{"compound": "orthorhombic Ba3Pd2Au2", "space_group": "#71", "method": "r2SCAN", "total magnetic moment per atom [μB per atom]": 0.00}